crystal & theory & remark & result \\
\hline
non-crystalline B9C22N21Si48 (2.613 g/cm3) & r²SCAN+rVV10 & a learned potential made the glass & Young's modulus E 204.028 GPa; bond length (mean) 1.906 Å; energy of formation -0.223 eV/atom; hydrostatic pressure -6.759 GPa \\
non-crystalline B60H6N34 (2.889 g/cm3) & r²SCAN+rVV10 & a learned potential made the glass & Young's modulus E 502.880 GPa; average atomic coordination 4.278; bond length (mean) 1.619 Å; energy of formation -0.516 eV/atom; hydrostatic pressure 8.768 GPa \\
amorphous C90Si10 at 3.235 g/cm³ & r²SCAN+rVV10 & a learned potential made the glass & Young's modulus E 620.132 GPa; average atomic coordination 3.836; bond length (mean) 1.613 Å; energy of formation 0.600 eV/atom; hydrostatic pressure 10.367 GPa \\
non-crystalline C39N28Si33 (3.075 g/cm3) & r²SCAN+rVV10 & a learned potential made the glass & Young's modulus E 300.458 GPa; average atomic coordination 3.528; bond length (mean) 1.715 Å; energy of formation -0.214 eV/atom; hydrostatic pressure 5.896 GPa \\
non-crystalline C78H22 (2.661 g/cm3) & r²SCAN+rVV10 & a learned potential made the glass & Young's modulus E 473.606 GPa; average atomic coordination 3.573; bond length (mean) 1.500 Å; energy of formation 0.380 eV/atom; hydrostatic pressure 14.089 GPa \\
amorphous Si82N12O6 at 2.374 g/cm³ & r²SCAN+rVV10 & a learned potential made the glass & Young's modulus E 121.095 GPa; bond length (mean) 2.209 Å; energy of formation -0.217 eV/atom; hydrostatic pressure -1.606 GPa \\
non-crystalline C35N31Si27O7 (2.504 g/cm3) & r²SCAN+rVV10 & a learned potential made the glass & Young's modulus E 179.446 GPa; average atomic coordination 3.129; bond length (mean) 1.650 Å; energy of formation -0.469 eV/atom; hydrostatic pressure -1.067 GPa \\
non-crystalline Si75C17O8 (2.451 g/cm3) & r²SCAN+rVV10 & a learned potential made the glass & Young's modulus E 143.138 GPa; bond length (mean) 2.154 Å; energy of formation -0.096 eV/atom; hydrostatic pressure -3.016 GPa \\
non-crystalline C53Si47 (2.563 g/cm3) & r²SCAN+rVV10 & a learned potential made the glass & Young's modulus E 240.748 GPa; bond length (mean) 1.910 Å; energy of formation 0.273 eV/atom; hydrostatic pressure -11.289 GPa \\
non-crystalline C26H8Si66 (2.214 g/cm3) & r²SCAN+rVV10 & a learned potential made the glass & Young's modulus E 123.298 GPa; bond length (mean) 2.124 Å; energy of formation 0.251 eV/atom; hydrostatic pressure -5.255 GPa \\
non-crystalline C20H24N12Si44 (2.240 g/cm3) & r²SCAN+rVV10 & a learned potential made the glass & Young's modulus E 121.516 GPa; bond length (mean) 1.940 Å; energy of formation -0.118 eV/atom; hydrostatic pressure -1.774 GPa \\
non-crystalline C9H9N31Si51 (2.381 g/cm3) & r²SCAN+rVV10 & a learned potential made the glass & Young's modulus E 150.982 GPa; bond length (mean) 1.915 Å; energy of formation -0.425 eV/atom; hydrostatic pressure -3.301 GPa \\